Calculated properties

Crystal  System  Method  Remark  ΔE_B(Hf 4f) relative to HfF4 vapor (solid referred to the Fermi level, vapor to the vacuum level) [eV]
metal-insulator-metal stack (monoclinic HfO2(001), TaN(001) electrodes)  Hf atom (bonded to 4 O at 1.97 to 2.20 Å and 1 C at 2.19 Å; bonded to the added C; 2.9 Å into the monoclinic HfO2(001) from the electrode's outer plane) at C on O's site (2.2 Å into the monoclinic HfO2(001) from the electrode's outer plane) in a stack  LAK ΔSCF on r2SCAN geometries  atoms' shifts narrowly missed their lab check; one small model of the interface; the stack has a lower, rebuilt form; a final state screened by an electron from the metal, up to 1 eV under the poorly screened one; the oxide's binding energies are probably too high  -9.14